Calculated properties

Calculations on Pt3PdGeSi3 (space group Pm) with PBE yield a ⟨dNN⟩ (Pd site, 10-fold coordination) of 2.724 Å.